The (0 1 0) surface of lanthanum chromium selenide LaCrSe$_{3}$ (space group No. 62) (3.9 Å thick layer) was studied in PBEsol, where its average nearest-neighbour interatomic distance equals 2.470 Å, its vertical distance between the film's topmost and bottommost nuclei equals 3.426 Å and its separation of the closest pair of atoms equals 2.357 Å.

Within r²SCAN+rVV10+SOC, AsSe$_{5}$Y$_{6}$ (space group No. 12) is found to have an electronic DOS in a window of about ±0.4 eV centered on the Fermi energy of 0.436 states/eV per atom.

Within HISS, the (0 0 1) surface of strontium copper manganese telluride SrCuMnTe$_{3}$ (space group No. 11) (9.0 Å thick layer) is found to have a workfunction of 5.58 eV.

Within MACE-MPA-0 (machine-learned potential), the (110) surface of Ta5Pt (space group C2/m) (9.5 Å film) is found to have a surface energy per unit area of 2.57 J/m².

The (11$\bar{2}$0) surface of BeS$_{3}$Te$_{2}$Zn$_{4}$ (space group No. 160) (3.9 Å thick layer) was studied in EV93, where its E$_{vac}$ − E$_{VBM}$ equals 5.51 eV.

Within PET-OMat-S (machine-learned potential), MnS$_{2}$Se$_{2}$Y$_{2}$ (space group No. 74) is found to have a G$_{VRH}$ of 22.41 GPa, a Young's modulus (Voigt–Reuss–Hill average) of 59.51 GPa, a maximum zone-centre vibrational frequency of the computational cell of 286.0 cm⁻¹, a ΔE$_{mix}$ vs. Fd$\bar{3}$m Y$_{2}$MnS$_{4}$ and Fd$\bar{3}$m Y$_{2}$MnSe$_{4}$ of 4.265 meV atom⁻¹, a ν$_{VRH}$ of 0.328 and a longitudinal wave velocity of the polycrystalline aggregate of 4.592 km/s.

Within PBEsol, V$_{2}$Pd$_{3}$ intermetallic (space group No. 139) is found to have a ΔE$_{f}$ of -0.25 eV per atom.

niobium dioxyfluoride (NbO$_{2}$F) (space group No. 74) was studied in PBEsol, where its volume per atom equals 15.1 Å^3/atom.

Within r²SCAN+rVV10, Mn substituting for Ti in ZrTiMoCu (space group F-43m) (1 in 8) (remark: doubtful) is found to have a substitutional energy of 0.66 eV.

The (110) surface of BaCuAs (space group I41md) (4.7 Å film) was studied in HSE06, where its calculated direct gap E$_{g}$,dir equals 0.876 eV.

Mg substituting for Si in Hf2Si (space group I4/mcm) (1 in 8) was studied in PBEsol, where its electronic DOS in a window of about ±0.4 eV centered on the Fermi energy equals 0.594 states/eV per atom.

Pt$_{2}$Se$_{5}$TeZr (space group No. 8) was studied in HSE06+D3, where its calculated VBM–CBM gap equals 1.01 eV.

The (1 1 0) surface of barium ruthenium oxide BaRu$_{2}$O$_{8}$ (space group No. 12) (9.4 Å thick layer) was studied in PBEsol, where its net magnetization equals 0.18 μB per atom.

A neutral germanium-on-titanium antisite defect (site 1 of 2) in Ge$_{2}$Pt$_{3}$SiTi$_{3}$ (space group No. 44) (36-atom supercell, referenced to the pure elements) was studied in PBEsol, where its energy of formation equals 2.17 eV.

Within LDA, Mg_Sn in hexagonal ordered Ti2CGe0.5Sn0.5 (space group No. 187) (1 in 4) is found to have an electronic DOS in a window of about ±0.4 eV centered on the Fermi energy of 0.426 states/eV per atom.

Within HSE06, C$_{9}$Li$_{5}$O$_{10}$P (space group No. 8) (large pair separation) is found to have a unit cell dimension a of 12.75 Å, a cell parameter along the b axis of 9.542 Å, a lattice parameter c of 9.809 Å and a minimum distance between the two phosphorus atoms of 2.205 Å.